Simulation summary

compound	case	functional	remark	A$_{iso}$(⁶⁹Ga) [MHz]	anisotropic part (A∥ − a$_{iso}$)/2 of the ⁶⁹Ga hyperfine interaction [MHz]
GaN (gallium nitride)	complex of phosphorus on the nitrogen site and iron on the gallium site (P$_\text{N}$–Fe$_\text{Ga}$), charge -1, spin 2, about Cs symmetry, nucleus: Ga with 4 N at 1.95 Å, 4.74 Å from the atom with the most spin	r²SCAN on HSE06 geometries	the isotropic part lacks core polarization; in a test radical the isotropic part was over 25% off the all-electron value	15.5	0.89